1. InGaZnO4 in a low-density amorphous state at 5.24 g/cm³, O atom (neighbours Ga at 1.82 Å (which has 3 O), Zn at 1.92 Å (4 O), Ga at 1.95 Å (5 O); 2.71 Å from the defect) at interstitial H (charge -1; as H on metal; nearest metals Ga at 1.6 Å, Zn at 1.8 Å, Ga at 3.0 Å, Zn at 3.2 Å and Ga at 3.3 Å): r2SCAN ΔSCF (remark: not checked against measurements; a learned potential made the glass; usually not the lowest form at this charge; without the cell's charged background, about 0.2 eV higher per unit of positive charge) XPS chemical shift ΔEb of the O 1s level relative to its mean in the defect-free film -0.08 eV